| compound | case | functional | remark | infrared intensity (per cell, field normal to the surface) [km/mol] |
|---|---|---|---|---|
| α-cristobalite SiO2(101) with a single-silanol density of 4.9 nm⁻² | band of the bend of OH bonded to Ga (2 modes per cell) at the reacting site before the step Ga-O-H* + HfCl4 → Ga-O-HfCl3* + HCl (earlier: GaMe3 binds at O-H and loses Me as CH4, then H2O replaces the grafted group's Me with OH, releasing CH4 (twice)), 1.6 nm² cell | r2SCAN+rVV10 | not checked against measurements | 11 |